Computed values

| formula | space group | functional | remark | result |
|---|---|---|---|---|
| NdI2Br | C2/m | HSE06 | 4f levels left out | calculated energy band gap 3.53 eV |
| NaTlAs2O6 | C2/c | r2SCAN | - | mean Bader basin volume V_Bader of Na 9.8 Å3; mean Bader basin volume V_Bader of Tl 25.8 Å3; mean Bader basin volume V_Bader of As 8.6 Å3; mean Bader basin volume V_Bader of O 17.6 Å3 |
| Cs₅PaF₉ | Cmc2₁, no. 36 | r2SCAN | - | mean Bader basin volume V_Bader of Cs 34.6 Å3; mean Bader basin volume V_Bader of Pa 16.2 Å3; mean Bader basin volume V_Bader of F 16.3 Å3 |
| TaRu3Si2 | P4/mmm | r2SCAN | - | stiffness matrix element C11 462 GPa; stiffness matrix element C12 165 GPa; stiffness matrix element C13 207 GPa; stiffness matrix element C33 415 GPa; stiffness matrix element C44 87.9 GPa; stiffness matrix element C66 84.8 GPa |